compound; space group; functional; atomic volume [Å³ per atom]
Cu6MgO8; Fm-3m; DFT-r2SCAN; 12.2